Simulation summary

At the SevenNet-0 (machine-learned potential) level, indium silver oxide (InAgO) in C2/m shows an average volume per atom of 20 Å3/atom.